Calculated properties

diffusion of the Al self-interstitial along the metastable form of the Σ5 (310)[001] symmetric tilt grain boundary in θ-CuAl2; DFT (PBEsol) (remark: not checked against measurements; metastable, as the host can rebuild around the defect; the defect's lowest form includes an antisite, and might come apart); point-defect segregation energy from bulk CuAl2 (negative if exothermic): -1.39 eV
diffusion of the Al self-interstitial along the coincidence interface of Al-terminated θ-CuAl2(001) with TiN(001), matched at 1:4 surface cells, rotated by 0°, TiN strained by 0.3% and 0.3%; DFT (PBEsol) (remark: the same calculation in r2SCAN missed its lab check; an idealized interface; the defect's lowest form includes an antisite, and might come apart); point-defect segregation energy from bulk CuAl2 (negative if exothermic): -1.03 eV